Calculated properties

When In2Mg2Se3Te2 (P-3m1) is calculated with PBEsol+D3, the hole mass (harmonic mean over directions) is 0.273 m_e.
In the lab, TiN (phase not stated) shows a band gap of 0 eV (metallic, no gap). We ran SCAN on TiN (R3m) and found that its computed band gap is 0.0 eV.
We ran r²SCAN on Sn2Rh2Sr (I4/mmm) and found that its resistivity at 300 K is 18 μΩ cm.
We ran OFR2 on Si5C (I-4m2) and found that its computed band gap is 0.0 eV.